Relaxed structures from a DFT study of the gas-phase ligand exchange Co(tmeda)Cl2 + AlH(CH3)2 → CoH(tmeda)Cl + Al(CH3)2Cl; tmeda: tetramethylethylenediamine

They can include metastable forms and fragments. Learned potentials proposed many of the starting structures.

An intermediate (1 Al, 8 C, 2 Cl, 1 Co, 23 H and 2 N atoms, quartet), relaxed in ωB97X-D3(BJ):
37
pbc="F F F"
Co -0.91 0.334 -0.355
C 1 1.683 1.596
H 0.852 2.593 1.002
H 1.797 1.091 1.125
H 1.311 1.96 2.62
N -0.251 0.904 1.62
C -1.343 1.746 2.152
H -2.268 1.16 2.214
H -1.075 2.14 3.149
H -1.523 2.582 1.463
C -0.083 -0.311 2.452
H 0.98 -0.587 2.448
H -0.35 -0.098 3.501
C -0.921 -1.461 1.919
H -0.744 -2.367 2.532
H -1.99 -1.211 1.978
N -0.614 -1.706 0.503
C -1.542 -2.697 -0.059
H -2.573 -2.361 0.096
H -1.391 -3.688 0.408
H -1.368 -2.78 -1.141
C 0.764 -2.171 0.309
H 1.489 -1.387 0.563
H 0.912 -2.416 -0.751
H 0.974 -3.071 0.918
Cl -0.503 2.548 -1.373
Cl -3.145 0.178 -0.288
Al 0.748 1.043 -2.498
C 2.646 1.341 -2.112
H 3.015 2.248 -2.621
H 2.854 1.47 -1.036
H 3.267 0.5 -2.468
C 0.048 0.798 -4.302
H 0.517 -0.062 -4.812
H 0.235 1.687 -4.93
H -1.041 0.627 -4.293
H 0.228 -0.258 -1.528

The reactants' complex (1 Al, 8 C, 2 Cl, 1 Co, 23 H and 2 N atoms, quartet), relaxed in ωB97X-D3(BJ):
37
pbc="F F F"
Co -0.326 1.195 1.035
C 1.977 -0.69 1.408
H 2.088 -0.658 0.317
H 2.534 0.147 1.85
H 2.39 -1.641 1.79
N 0.551 -0.562 1.762
C 0.402 -0.609 3.229
H 0.767 -1.576 3.62
H -0.646 -0.466 3.519
H 0.976 0.212 3.676
C -0.255 -1.615 1.098
H -0.112 -2.588 1.601
H 0.119 -1.708 0.068
C -1.736 -1.247 1.086
H -2.11 -1.149 2.115
H -2.32 -2.05 0.602
N -1.964 0.048 0.402
C -3.234 0.655 0.841
H -4.088 -0.001 0.593
H -3.364 1.622 0.337
H -3.203 0.84 1.923
C -1.968 -0.113 -1.065
H -1.025 -0.561 -1.404
H -2.816 -0.749 -1.38
H -2.059 0.875 -1.536
Cl -0.912 2.507 2.697
Cl 0.805 2.136 -0.705
Al 1.566 0.558 -2.307
C 0.561 1.078 -3.915
H 0.79 2.115 -4.217
H 0.815 0.43 -4.773
H -0.532 1.015 -3.778
C 3.514 0.804 -2.226
H 3.804 1.833 -2.498
H 4.035 0.126 -2.926
H 3.926 0.608 -1.221
H 1.048 -0.82 -1.619
